DFT results

* ScGaZnO4 (space group No. 160): MS-PBEl volume 12 Å³ per atom
* BaVBiO6 (space group No. 149): AM05 volume 16 Å³ per atom
* In3Ga2N4As (space group R3m): HSE12s volume 16 Å³ per atom
* MoSi5C6 (space group No. 156): r2SCAN+SOC volume 11 Å³ per atom
* CdHg3Te4 (space group No. 160), under an applied pressure of 1.5 GPa: HISS volume 34 Å³ per atom
* Sn4GeSeTe4 (space group No. 160): r2SCAN+rVV10 volume 30 Å³ per atom
* Ag2ScGaSSe3 (space group No. 1): SG4 volume 24 Å³ per atom
* Ti3Zn2Al (space group P4/mmm): vdW-DF3-opt2 volume 15 Å³ per atom